Formula & Space group & Case & Functional & Result \\
\hline
IrNi$_{7}$GeSi$_{7}$ & Pm, monoclinic & - & DFT (r2SCAN) & electronic density of states near the Fermi level (within about 0.4 eV) 0.262 states/eV per atom \\
Ti$_{4}$Si$_{3}$Ge & P2/m, monoclinic & neutral Ge-site vacancy (V$_\text{Ge}$), simulation box of 32 atoms & r2SCAN+D3(BJ)-ATM & electronic density of states near the Fermi level (within about 0.4 eV) 0.609 states/eV per atom \\
ScCoAl$_{5}$ & P4/mmm, tetragonal & neutral Al on the Sc site (Al$_\text{Sc}$), simulation box of 28 atoms & rev-vdW-DF2 & electronic density of states near the Fermi level (within about 0.4 eV) 0.399 states/eV per atom \\
β-TiCu$_{4}$ & - & - & DFT (LDA) & electronic density of states near the Fermi level (within about 0.4 eV) 0.431 states/eV per atom \\
Ta2Ti6Si5Ge3 & Pm & Nb substituting for Ta (next to 3 Ge, 5 Si, 2 Ta and 2 Ti), 1 in 4 & hybrid DFT (HSE06) & electronic density of states near the Fermi level (within about 0.4 eV) 0.408 states/eV per atom \\
fluorite-type CoSi2 & Fm-3m & Nb substituting for Si, 1 in 16 & DFT-PBEsol & electronic density of states near the Fermi level (within about 0.4 eV) 0.385 states/eV per atom \\
Hf3CSb & Cmcm & - & hybrid DFT (HSE06) & electronic density of states near the Fermi level (within about 0.4 eV) 0.327 states/eV per atom \\
TiRu$_{3}$P$_{2}$ & Pmc2$_{1}$, orthorhombic & - & r2SCAN+D3(BJ) & electronic density of states near the Fermi level (within about 0.4 eV) 0.388 states/eV per atom \\
AuCu2GaTe4 & I-42m & neutral Au interstitial, 32-atom cell & optPBE-vdW & electronic density of states near the Fermi level (within about 0.4 eV) 0.475 states/eV per atom \\
Pt$_{3}$Pd$_{4}$Au & C2/m, monoclinic & neutral Au on the Pt site (Au$_\text{Pt}$) (next to 8 Pd and 4 Pt), simulation box of 32 atoms & DFT (r2SCAN) & electronic density of states near the Fermi level (within about 0.4 eV) 1.409 states/eV per atom \\
Ni$_{3}$Pd$_{3}$AgBi & Amm2, orthorhombic & - & r2SCAN+SOC & electronic density of states near the Fermi level (within about 0.4 eV) 0.846 states/eV per atom; largest atomic spin magnetic moment 0.517 μB; magnitude of the largest atomic orbital magnetic moment 0.055 μB \\
Sc$_{2}$ZnAl$_{3}$ & P6$_{3}$/mmc, hexagonal & - & hybrid DFT (HSE06) & electronic density of states near the Fermi level (within about 0.4 eV) 0.544 states/eV per atom \\